Simulation summary

| crystal | symmetry | system | method | density of states within about 0.2 eV of the Fermi energy [states/eV per atom] |
|---|---|---|---|---|
| Ti2Ge (titanium germanide) | I4/mcm, tetragonal | (101) facet, 3.9 Å thin film | r²SCAN | 1.238 |